Calculated properties

## GaAl3PSb3 (R3m)
DFT-HSE06 results
remark: doubtful
calculated band gap: 0.20 eV

## Li2AcBS4 (I-42m), (100) slab, 15.8 Å thick film
DFT-HSE06 results
electron affinity: 3.82 eV